Computed values

Ra₂YMoO₆ (Fm3̄m) by r2SCAN+rVV10 -> density of electronic states g(E) within roughly 0.2 eV on either side of the Fermi level 0.382 states/eV per atom
Heusler LiAg₂In by r2SCAN -> density of electronic states g(E) within roughly 0.2 eV on either side of the Fermi level 0.266 states/eV per atom, mean Fermi velocity ⟨v_F⟩ 13.07 10⁵ m/s, orientationally averaged unscreened plasma frequency 8.313 eV, product of resistivity and electron mean free path, averaged over directions 9.543 10⁻¹⁶ Ω m²